DFT results

formula	space group	system	functional	remark	result
Bi₂ScLi₃	P3̄m1	-	PBEsol+SOC	-	average DOS within approximately ±0.2 eV of the Fermi level 0.223 states/eV per atom
HfRhPdAg	Pmmm	-	optPBE-vdW	-	average DOS within approximately ±0.2 eV of the Fermi level 0.226 states/eV per atom; avg. Fermi velocity vF 3.374 10⁵ m/s
Ga₄PSb₃	Cm	(001)-plane biaxial strain: -2.4%, cell clamped out of plane	DFT (LDA)	-	average DOS within approximately ±0.2 eV of the Fermi level 0.032 states/eV per atom
CaCu2O3	Cmmm	-	DFT-HSE06	-	average DOS within approximately ±0.2 eV of the Fermi level 0.236 states/eV per atom; isotropic shear modulus μ (Hill approximation) 49.29 GPa; Hill-averaged Young's modulus 129.4 GPa; Poisson's ratio νH in the Hill approximation 0.313; polycrystalline longitudinal sound velocity 6.038 km/s; transverse acoustic velocity vT in polycrystalline form 3.151 km/s
ZrSi₂CGe₂	Imm2	(100) biaxial strain, ε = -1.5%	AM05	-	average DOS within approximately ±0.2 eV of the Fermi level 0.332 states/eV per atom
InTe	Fm-3m	-	WC	-	average DOS within approximately ±0.2 eV of the Fermi level 0.487 states/eV per atom; avg. Fermi velocity vF 9.628 10⁵ m/s
Ni₄Mn₃Co	P4/mmm	uniaxially strained by +2.4% along [110], zero transverse strain	DFT-PBEsol	not the ground state	average DOS within approximately ±0.2 eV of the Fermi level 1.332 states/eV per atom; spin polarisation near the Fermi level 14.79 %; highest spin moment of any atom 1.803 Bohr magnetons; E_strained − E_unstrained 5.722 meV atom⁻¹; uniaxial stress (+ tensile, − compressive) 6.832 GPa
LiAuNb	Cmme	under an applied pressure of 12 GPa	DFT-r2SCAN	-	average DOS within approximately ±0.2 eV of the Fermi level 0.498 states/eV per atom
Fe₂Pt₅Mn	I4/mmm	-	HSEsol	not the ground state	average DOS within approximately ±0.2 eV of the Fermi level 0.364 states/eV per atom; spin polarisation near the Fermi level 1.02 %; highest spin moment of any atom 4.346 Bohr magnetons
NbTaSnSe6	P3m1	-	DFT-HSE06	-	average DOS within approximately ±0.2 eV of the Fermi level 0.398 states/eV per atom
AuTe2S	Cm	-	DFT-HSE06	-	average DOS within approximately ±0.2 eV of the Fermi level 0.187 states/eV per atom; avg. Fermi velocity vF 8.642 10⁵ m/s
Ba3GaO	Pm-3m	-	revTPSS	-	average DOS within approximately ±0.2 eV of the Fermi level 0.984 states/eV per atom
NbAu3	P4/nmm	-	r2SCAN+SOC	-	average DOS within approximately ±0.2 eV of the Fermi level 0.694 states/eV per atom
AlHfC₂	P4/mmm	-	DFT (LDA)	-	average DOS within approximately ±0.2 eV of the Fermi level 0.590 states/eV per atom; avg. Fermi velocity vF 4.441 10⁵ m/s; isotropic shear modulus μ (Hill approximation) 119.0 GPa; Hill-averaged Young's modulus 302.8 GPa; elastic stiffness coefficient c11 405.3 GPa; elastic stiffness coefficient c12 161.0 GPa
TiHfSe₄	P2/m	(100) biaxial strain, ε = +2%	optB88-vdW	-	average DOS within approximately ±0.2 eV of the Fermi level 0.165 states/eV per atom; E_strained − E_unstrained 7.353 meV atom⁻¹; avg. in-plane stress (+ = tension) 2.436 GPa
A15 trivanadium silicide	-	uniaxially strained by -3% along [110], zero transverse strain	DFT-PBEsol	-	average DOS within approximately ±0.2 eV of the Fermi level 1.391 states/eV per atom; E_strained − E_unstrained 8.982 meV atom⁻¹; uniaxial stress (+ tensile, − compressive) -9.001 GPa
Al₃PdIr₂	P4/mmm	-	WC	-	average DOS within approximately ±0.2 eV of the Fermi level 0.188 states/eV per atom
InCuNi₂	I4̄m2	-	BEEF-vdW	-	average DOS within approximately ±0.2 eV of the Fermi level 0.610 states/eV per atom; avg. Fermi velocity vF 4.824 10⁵ m/s; directionally averaged bare plasma frequency 5.461 eV; bare in-plane plasma frequency ωp,ab 5.154 eV; intraband plasma energy for polarisation parallel to the c axis 6.029 eV; mean ρ0 × λ over crystal directions 8.783 10⁻¹⁶ Ω m²
Hf₂B	R3m	-	DFT-r2SCAN	-	average DOS within approximately ±0.2 eV of the Fermi level 0.531 states/eV per atom
BAl4N2As3	I-4m2	-	DFT-r2SCAN	-	average DOS within approximately ±0.2 eV of the Fermi level 0.115 states/eV per atom
ZrPdIn5	P4/mmm	-	DFT (LDA)	-	average DOS within approximately ±0.2 eV of the Fermi level 0.410 states/eV per atom
RhPtMo₂	P4/mmm	-	optB88-vdW	-	average DOS within approximately ±0.2 eV of the Fermi level 0.758 states/eV per atom; avg. Fermi velocity vF 4.501 10⁵ m/s
Co₂LiSi	Fm3̄m	-	r2SCAN-L	-	average DOS within approximately ±0.2 eV of the Fermi level 0.457 states/eV per atom; avg. Fermi velocity vF 4.639 10⁵ m/s
Ta2ZnAl	I4/mmm	-	SOGGA	-	average DOS within approximately ±0.2 eV of the Fermi level 0.510 states/eV per atom; directionally averaged bare plasma frequency 5.557 eV; bare in-plane plasma frequency ωp,ab 6.060 eV; intraband plasma energy for polarisation parallel to the c axis 4.382 eV; mean ρ0 × λ over crystal directions 10.46 10⁻¹⁶ Ω m²; basal-plane resistivity scaling figure of merit (ρ0λ) 9.275 10⁻¹⁶ Ω m²